Computed values

Within HISS, tetragonal Ge2La2OY2 [I4/mmm, #139] is found to have a density of states N(E) averaged over approximately E_F ± 0.2 eV of 0.788 states/eV per atom.
orthorhombic AlCrO2Zr6 [Amm2, #38] was studied in HSE06, where its calculated energy band gap equals 0.00 eV.
the trigonal ordered Ga0.25Al0.75P0.5As0.5(11-20) surface [P3m1, #156] (5.9-Å-thick slab) was studied in HSE06, where its electron affinity equals 4.28 eV.
tetragonal CuTe4Y5 [I4/m, #87] was studied in HSE06, where its density of states N(E) averaged over approximately E_F ± 0.2 eV equals 0.305 states/eV per atom.